First-principles data

At the HSE06, on the structure from r²SCAN, of the electrons alone, at long wavelengths level, Ba(ClO2)2 (barium chlorite) (space group C2, no. 5) shows a birefringence Δn calculated with HSE06 of 0.271 and an index of refraction calculated with HSE06 of 1.642.